First-principles data

- BSb (boron antimonide) (space group F-43m, No. 216), gap: G0W0: Meep, on r2SCAN with the gap of G₀W₀@r2SCAN two-pitch best-focus delta of the mask 6.8 nm, contrast of the reticle's dense line/space pattern 92.3 %
- CN3Zr6 (space group R3, No. 146), gap: HSE06: Meep, on r2SCAN two-pitch best-focus delta of the mask 6.1 nm, contrast of the reticle's dense line/space pattern 96.4 %
- Fe3Se8 (space group R-3), gap: HSE06: Meep, on r2SCAN two-pitch best-focus delta of the mask 6.3 nm, contrast of the reticle's dense line/space pattern 99.2 %
- CsCl-type iron monosilicide, gap: HSE06: an index that was given by hand (remark: with an index that was given by hand) two-pitch best-focus delta of the mask 8.7 nm, layer thickness d (OD = 3, λ = 193 nm) 47 nm, contrast of the reticle's dense line/space pattern 98.5 %, refractive index n of the film at 193 nm 6.20, film k at 193 nm 1.89
- Ba3CaPd (space group Cm, No. 8), gap: HSE06: Meep, on r2SCAN two-pitch best-focus delta of the mask 21.1 nm, contrast of the reticle's dense line/space pattern 96.9 %